DFT results

- CH3NC(CH3)O adsorbed on the Rh (111) facet: optB88-vdW//rev-vdW-DF2 (remark: the same calculation in rev-vdW-DF2 missed its lab check) formation energy (against CH4(g), NH3(g), H2O(g) and H2(g)) 2.00 eV
- HBr on the bare (0001) facet of hexagonal La2O3, coverage 0.83 per nm², intact: HSE06-D3//r2SCAN+rVV10 (remark: not checked against measurements; at best metastable, as a reacted form is lower in r2SCAN+rVV10) adsorption energy (negative if bound) -0.39 eV
- InGaZnO4 (P2/m), vacancy-Mg pair (VZn–MgZn), Ga and Zn ordered in rows, charge -1, spin 1/2, about C1 symmetry, nucleus: O with 3 In at 2.09 to 2.10 Å, 3.08 Å from the atom with the most spin: DD-PBE0 on HSE06 geometries (remark: this charge is never the stable one) isotropic ¹⁷O hyperfine coupling a -8.38 MHz, axial ¹⁷O hyperfine coupling b (A∥ = a + 2b) -5.63 MHz, quadrupole coupling eQVzz/h of ¹⁷O 3.57 MHz, net spin on the atom (in its Voronoi cell) 0.031 electrons
- amorphous In-Ga-Zn oxide (In:Ga:Zn = 2:2:1), In atom (bonded to 5 O; to 4 O without the defect; 2.86 Å from the defect) at interstitial H (charge -1; as a hydroxyl; nearest metals Ga at 2.3 Å, Ga at 2.8 Å, In at 2.9 Å, Zn at 2.9 Å and In at 3.3 Å): r²SCAN (remark: not checked against measurements; a learned potential made the glass; metals trap two of the electrons, and in HSE06 such forms are almost never as stable as charge +1; includes a lasting rearrangement of the glass; without the cell's charged background, about 0.2 eV higher per unit of positive charge; with the core hole its sign may differ) initial-state In 1s binding-energy shift (relative to its element's mean in the defect-free film) -0.36 eV, initial-state In 1s binding-energy shift (relative to the same atom without the defect) -0.25 eV
- TiB2 (P6/mmm), Si_i diffusion: r²SCAN (remark: not checked against measurements; may not be converged with the cell's size) solution energy at the highest saddle (against bulk Si) 11.71 eV
- pristine Ti(0001) surface, etch step CHF3(g) → CHF (on 3 Ti) + 2 F (each on 3 Ti) (CHF3 breaking its C-F bond), 1.19 nm² cell: transition-state theory on rev-vdW-DF2//r2SCAN+rVV10 (remark: not checked against measurements; its electronic state is in doubt; r2SCAN+rVV10's magnetism here may be an artefact) log10 of the rate of crossing the barrier in s⁻¹ (from the gas at 1 Torr, per free site, 25 °C) 0.3, log10 of the rate of crossing the barrier in s⁻¹ (from the gas at 1 Torr, per free site, 250 °C) 1.4, log10 of the rate of crossing the barrier in s⁻¹ (from the gas at 1 Torr, per free site, 600 °C) 2.2, log10 of the rate constant of crossing the barrier in s⁻¹ (from the adsorbed state, 25 °C) 8.0, log10 of the rate constant of crossing the barrier in s⁻¹ (from the adsorbed state, 250 °C) 9.9
- AlSb (F-43m), 90° Shockley partial, Burgers vector 1/6⟨112⟩, line along ⟨110⟩, glide plane (111), core structure: glide set, with the double-period reconstruction, dipole array with cores 21 Å apart: HSE06 on r2SCAN geometries (remark: this method missed its lab check) highest filled level above the bulk valence band (over both cores, with a bulk gap of 1.79 eV) 0.31 eV, lowest empty level above the bulk valence band (over both cores, with a bulk gap of 1.79 eV) 1.15 eV
- surface step Ru(CH2CHCHCH2)* + O* → Ru* + CH2CHCHCH2O* on the Ru(10-11) surface: harmonic transition-state theory on optB88-vdW//rev-vdW-DF2 (remark: the same calculation in rev-vdW-DF2 missed its lab check on barriers; only an estimate, as no saddle converged) log10 of the forward rate constant in s⁻¹ (200 °C, per site at unit coverages) -6.9, log10 of the forward rate constant in s⁻¹ (300 °C, per site at unit coverages) -3.4, log10 of the forward rate constant in s⁻¹ (400 °C, per site at unit coverages) -1.0, log10 of the backward rate constant in s⁻¹ (300 °C, per site at unit coverages) 3.9
- pristine Mo(110), reaction MoOCl4 → MoOCl3* + Cl* at a full inhibitor layer of aniline (bound by aniline → C6H6N* + ½ H2; 2.6 per nm²), less one molecule per cell,, 1.54 nm² cell, gas at 10 Pa: transition-state theory on r2SCAN+rVV10 (remark: not checked against measurements; with estimated vibrations) log10 of the prefactor of the reaction from the adsorbed state in s⁻¹ (400 °C) 13.2, log10 of the rate constant of the reaction from the adsorbed state in s⁻¹ (400 °C) 11.4
- adsorbed PH3 on 4H-SiC(0001):H with every surface Si site bearing one H, coverage 1.02 per nm², intact: ωB97M-V//r2SCAN+rVV10 (remark: not checked against measurements) adsorption energy (negative if bound) -0.16 eV
- stack of α-In2Se3-type In2S3 (fourfold side down), α-In2Se3-type In2S3 (fourfold side up) and α-In2Se3-type In2S3 (fourfold side down) (bottom to top) in AbBcA BaCcB CaAbC stacking, sites lettered from the bottom, anions in capitals: optB86b-vdW (remark: not checked against measurements) mean electrostatic potential at layer 2's atoms minus layer 1's (from the bottom) 16.3 mV, mean electrostatic potential at layer 3's atoms minus layer 2's (from the bottom) -2.9 mV
- ferroelectric LiNbO3 (R3c), interstitial N: HSE (remark: this charge state isn't settled) distance from the N atom to its nearest neighbour, O (charge +5) 1.24 Å, distance from the N atom to its nearest neighbour, O (charge +2) 1.35 Å, distance from the N atom to its nearest neighbour, O (charge 0) 1.29 Å, distance from the N atom to its nearest neighbour, O (charge -1) 1.42 Å, distance from the N atom to its nearest neighbour, Nb (charge -3) 2.05 Å
- Zr-segregated Mo(001)/TiN(001) coincidence interface, one solute atom per 0.79 nm², matched at 8:9 surface cells, rotated by 45°, TiN strained by -0.7% and -0.7%: GGA-PBEsol (remark: the same calculation in r2SCAN missed its lab check; an idealized interface, with no sites tried inside the TiN) Rice-Wang change in the work of separation per solute atom (negative if embrittling) (solute on the Mo fracture surface) 0.15 eV
- WO2I on Si-terminated tetragonal WSi2(112): detailed balance with unit sticking on rev-vdW-DF2 (remark: this method missed its lab check on binding energies) log10 of the desorption rate constant in s⁻¹ (200 °C) -33.6, log10 of the desorption rate constant in s⁻¹ (300 °C) -24.4, log10 of the desorption rate constant in s⁻¹ (400 °C) -18.0
- gas-phase dissociative ionization e⁻ + SiCl3(Me-amd) → SiCl2(Me-amd) + Cl⁺ + 2 e⁻, Me-amd: N,N'-dimethylacetamidinato: ωB97M-V//ωB97X-D3(BJ) (remark: not checked against measurements) thermochemical threshold energy at 0 K 17.69 eV
- the aqueous cleavage of the Ge-N bond of Ge(OH)3-NHGe(OH)3 (a cluster model of the oxidised surface of a nitride of Ge) by HF, 3 further explicit waters, etchant at 1 mol/L, associative path: ωB97M-V/C-PCM//B3LYP-D4 (remark: this method missed its lab check) Gibbs energy of the product complex relative to the separated reactants (25 °C) -4.1 kJ/mol
- amorphous oxide with a metal composition of In:Ga:Zn = 4:2:3, Zn atom (bonded to 4 O; 3.28 Å from the defect) at interstitial H (charge -1; as H on metal; nearest metals In at 1.8 Å, In at 2.0 Å, Ga at 2.8 Å, Zn at 3.3 Å and Zn at 3.4 Å): HSE06 on r2SCAN geometries (remark: such values missed their lab check; a learned potential made the glass; usually not the lowest form at this charge; includes a lasting rearrangement of the glass) quadrupole coupling C_Q of ⁶⁷Zn 27.7 MHz
- isolated neutral Ga–Rb diatomic system, lowest electronic state found, spin-unrestricted: scalar-relativistic r2SCAN expectation value of S² (2 Å apart) 2.01, expectation value of S² (2.2 Å apart) 2.01, expectation value of S² (2.4 Å apart) 2.01, expectation value of S² (2.6 Å apart) 2.01, expectation value of S² (2.8 Å apart) 2.01
- bare (101)-oriented anatase TiO2 substrate, ordered monolayer of the alcohol C18H38O (R-OH → RO* + H*, R = octadecyl, H* on a surface anion): rev-vdW-DF2 (remark: not checked against measurements; a small difference, which magnifies errors; at one density or more, protons moved, so the layer isn't quite the equation's product) reaction energy per added molecule (on going from 2.58 to 3.45 per nm², negative if favourable) -2.4 eV, reaction energy per added molecule (on going from 3.45 to 5.17 per nm², negative if favourable) -2.5 eV
- PtAl (P2_13), chlorine displaced off-center from the platinum lattice site: r2SCAN + defect scattering theory (remark: not checked against measurements; only the initial slope, as a whole at.% may add far less) residual resistivity in the dilute limit 265 μΩ cm per at.%
- amorphous In-Ga-Zn oxide (In:Ga:Zn = 1:3:2), Zn atom (bonded to 4 O at 1.88 to 2.07 Å), defect-free, quenched sample 1: r²SCAN (remark: such values missed their lab check; a learned potential made the glass) quadrupole coupling C_Q of ⁶⁷Zn -22.4 MHz, field-gradient asymmetry η 0.89
- product complex of the gas-phase ligand exchange Ti(N(CH3)2)3Cp + BH3 → TiH(N(CH3)2)2Cp + BH2N(CH3)2, singlet: r2SCAN-D4//ωB97X-D3(BJ) (remark: not checked against measurements) enthalpy at 298 K relative to the separated reactants -154.7 kJ/mol
- reaction [Ru(H2O)6]³⁺ + C3H3N2⁻ ⇌ [Ru(C3H4N2)(OH)(H2O)4]²⁺ + H2O in aqueous solution, ligand, in any protonation state: imidazole: ωB97M-V/C-PCM//B3LYP-D4 with no outer waters (remark: the same calculation in ωB97M-V/SMD missed its lab check) log10 of the binding constant at 25 °C 46.1
- polar orthorhombic ZrO2 containing Ge on 6.25% of cation sites and uncompensated V_O on 1.56% of O sites, stress-free, one quasi-random Zr30Ge2O63 cell: r2SCAN+rVV10 mean Bader charge of Ge 1.92 e, mean Bader charge of Zr 2.69 e, mean Bader charge of O -1.34 e
- SrIrO3(001)/wz-AlN(0001)/SrIrO3(001) heterostructure in short circuit with IrO2 electrode termination at both interfaces, 8 cation planes thick, cubic perovskite SrIrO3 strained to fit the film, single domain, at the interface that the polarization points toward: r2SCAN+rVV10 (remark: not checked against measurements; an electrode reconstructed; an interface reacted) areal density of contacts from the film's Al to the electrode's Ir 12.0 per nm², shortest length of contacts from the film's Al to the electrode's Ir 2.41 Å, mean length of contacts from the film's Al to the electrode's Ir 2.79 Å, areal density of contacts from the film's N to the electrode's Sr 1.3 per nm², shortest length of contacts from the film's N to the electrode's Sr 2.77 Å, mean length of contacts from the film's N to the electrode's Sr 2.77 Å
- TiO2 in the rutile structure with Ti partially replaced by Zn and Ta (2 and 4, respectively, in 12 formula units), lowest arrangement found, stress-free, space group Cmm2, the ideal rutile cell's axes a ≤ b, single domain at 0 K and fixed strain: DFT-LDA (remark: the same calculation in r2SCAN+rVV10 missed its lab check; undoped rutile TiO2 comes out much too soft) lowest principal static permittivity 48.6, middle principal static permittivity 49.1, highest principal static permittivity 96.4
- the reaction IrI2* → IrI* + I* on Al/Ir-terminated IrAl(110): RPBE//rev-vdW-DF2 (remark: this method puts whole depositions too far uphill) reaction energy (each species adsorbed separately) 0.23 eV
- gaseous ZnMe(GeH3)⁺, doublet, cation of: (germyl)(methyl)zinc: ωB97X-D3(BJ) zero-point energy 1.570 eV
- monoclinic (P21/c) HfO2 with La on 6.25% of the cation sites and compensating vacancies on 1.56% of the O sites, clamped to the polar phase's (111) plane at +2% biaxial strain, in its own lowest orientation, one quasi-random Hf30La2O63 cell: GGA-PBEsol (remark: not checked against measurements) shortest edge of the pseudocubic cell 4.968 Å, middle edge of the pseudocubic cell 5.132 Å, longest edge of the pseudocubic cell 5.323 Å
- F⁻-induced Si–Si bond scission in the silicon model cluster Si(SiH3)2(OH)–SiH3 in water, 2 further explicit waters, etchant at 1 mol/L, associative path: ωB97M-V/SMD//B3LYP-D4 (remark: this method missed its lab check) gas-phase electronic part of the Gibbs energy barrier at 25 °C -119.7 kJ/mol, continuum solvation part of the Gibbs energy barrier at 25 °C 108.4 kJ/mol, zero-point part of the Gibbs energy barrier at 25 °C 5.1 kJ/mol, thermal enthalpy part of the Gibbs energy barrier at 25 °C 0.0 kJ/mol, entropic (-TΔS) part of the Gibbs energy barrier at 25 °C 51.1 kJ/mol
- Zn-site-doped ZnO (P63mc, [Sc]/([Sc]+[Zn]) = 6.25%, N_Sc = 2.6×10²¹ cm⁻³), periodic array of neutral dopants, at the undoped r2SCAN lattice, no spin-orbit coupling: r²SCAN (remark: the same calculation in HSE06 missed its lab check) rise of the absorption edge (undoped host with as many electrons in rigid bands) 1.998 eV, optical effective mass (undoped host with as many electrons in rigid bands) 0.584 m_e, unscreened plasma energy (undoped host with as many electrons in rigid bands) 2.50 eV
- bare Co(0001) surface, surface Co atom (bonded to 9 Co, and to C of the adsorbate; 0.1 Å above the adsorbate-free surface's top heavy atom; one of 3 alike) beside reacted AlMe2Cl (split into CH3Al (on Co), CH3 (on Co) and Cl (on Co)), coverage 1.19 per nm²: PBEsol ΔSCF on r2SCAN+rVV10 geometries (remark: its lab check passed, but had no case like this; its calibration, in a metal, may not carry over; other products may be lower; about the mean of a spin-split line) core-level Co 2p3/2 binding energy (from the Fermi level, calibrated to one measured line) 778.22 eV